First-principles data

| crystal | case | method | remark | result |
|---|---|---|---|---|
| gas-phase reaction HfI4 + Si(NH2)4 → Hf(NH2)I3 + SiI(NH2)3 | second reactant: a molecular model of an amino group; surface modeled: silicon nitride | r2SCAN-D4//ωB97X-D3(BJ) | not checked against measurements; the pair has a much lower bound form, so the molecule may stay on the site instead | enthalpy change from reactants to products at 298 K 37.4 kJ/mol |
| gas-phase reaction AsEt3 + NH3 → AsEt2(NH2) + C2H6 | - | r2SCAN-D4//PBE0-D3(BJ) | not checked against measurements | reaction enthalpy change, ΔH_rxn (298 K) -7.5 kJ/mol |
| gas-phase reaction B(iBu)3 → BH(iBu)2 + Me2C=CH2 | - | ωB97M-V//PBE0-D3(BJ) | not checked against measurements | reaction enthalpy change, ΔH_rxn (298 K) 116.2 kJ/mol; G(products) − G(reactants) at 298 K and 1 bar 58 kJ/mol; G(products) − G(reactants) at 500 K and 1 bar 17 kJ/mol; G(products) − G(reactants) at 700 K and 1 bar -23 kJ/mol |
| the gas-phase abstraction Rh(acac)(cod) + H → Rh(CH3C(O)CHC(CH2)O)(cod) + H2 | acac: acetylacetonate, cod: 1,5-cyclooctadiene | PBE0-D3(BJ)//ωB97X-D3(BJ) | the same calculation in ωB97M-V missed its lab check on transition metals' reaction enthalpies | enthalpy change from reactants to products at 298 K -36.0 kJ/mol |
| gas-phase reaction IrH(CO)4 → IrH(CO)3 + CO | - | rev-vdW-DF2//PBE0-D3(BJ) | not checked against measurements | molar enthalpy of reaction at 298 K 113.4 kJ/mol |
| gas-phase reaction Al(EtCp)(CH3)2 → Al(EtCp)(CH3) + CH3 | - | optB88-vdW//PBE0-D3(BJ) | not checked against measurements | molar enthalpy of reaction at 298 K 303.8 kJ/mol |
| gas-phase reaction Al(N(CH3)2)I2 → AlHI2 + CH3NCH2 | - | rev-vdW-DF2//PBE0-D3(BJ) | not checked against measurements | molar enthalpy of reaction at 298 K 173.3 kJ/mol |
| gas-phase conversion of AlF₃ to Al(SiCl₃)F₂ via silylation by SiHCl₃ with release of HF | - | PBE0-D3(BJ)//ωB97X-D3(BJ) | not checked against measurements | enthalpy change from reactants to products at 298 K 154.0 kJ/mol |
| gas-phase ligand exchange Ir(C2H4)2Cp + Al(CH3)3 → Ir(C2H4)2(CH3) + Al(CH3)2Cp | - | PW6B95-D3(BJ)//ωB97X-D3(BJ) | not checked against measurements | enthalpy change from reactants to products at 298 K 140.2 kJ/mol |
| gas-phase reaction Al(C2H5)2F → Al(C2H5)F + C2H5 | - | RPBE//PBE0-D3(BJ) | not checked against measurements | molar enthalpy of reaction at 298 K 271.4 kJ/mol |
| the gas-phase reaction TeH(tBu) → Te + isobutane | - | PBE0-D3(BJ) | not checked against measurements; spin-orbit coupling is treated only roughly | reaction enthalpy change, ΔH_rxn (298 K) 79.4 kJ/mol; entropy of reaction, ΔS_rxn (T = 298 K, P = 1 bar) 115 J/(mol K) |
| gas-phase reaction SiCl3OC(CH3)(CHC(CH3)(O)) → SiCl3OC(CH3)(CHCO) + CH3 | - | optB88-vdW//PBE0-D3(BJ) | not checked against measurements | molar enthalpy of reaction at 298 K 358.7 kJ/mol |